Simulation summary

bare Co(0001) surface relative to amorphous SiO2 with 4.1 OH nm⁻², initial uptake of HfCl4 with no inhibitor, precursor partial pressure 10 Pa by transition-state theory on optB88-vdW//r2SCAN+rVV10 (no better than guessing on published processes) (remark: r2SCAN+rVV10 missed its lab check on sticking probabilities; first steps on ideal surfaces, not a film's selectivity; one patch of a glass that a learned potential made; the slab has a lower form; this approach missed its lab check on selectivity; uptake on Co(0001) may be too high) -> log10 of the ratio of the uptake rate on Co(0001) to that on SiO2 at 150 °C 0.0, log10 of the ratio of the uptake rate on Co(0001) to that on SiO2 at 250 °C 0.0